Simulation summary

HSE06-D3(BJ)//r2SCAN+rVV10 gives the reaction Zr(CH3COO)4* → Zr vacancy + Zr(CH3COO)4(g) at a top Zr atom (originally bonded to 6 F; already out on the surface, 6.4 Å from its lattice site) on fluorine-terminated m-ZrO2(-111) with a F surface density of 18.0 nm⁻² (for a reconstructed variant of the surface, lateral cell area 1.33 nm²) (remark: not checked against measurements; includes a rearrangement of the surface; the surface has many rebuilt forms, and lower ones may exist; the surface is metastable, as it has a lower form) a desorption energy of the volatile etch product of 4.42 eV.